adsorbate-free W(110), surface W atom (bonded to 10 W, and to Sn of the adsorbate; level with the adsorbate-free surface's top heavy atom) beside reacted Sn(NMe2)4 (split into C4H12N2Sn (on W) and 2 × C2H6N (on W)), 0.88 nm⁻² coverage
functional: PBEsol ΔSCF on r²SCAN+rVV10 geometries
remark: its lab check passed, but had no case like this; other products may be lower
binding energy of the W 4f7/2 photoemission line (zero at the Fermi level, calibrated using one measured line): 31.06 eV
tungsten 4f7/2 core-electron binding energy shift (ΔCEBE) from the same level in the substrate: -0.33 eV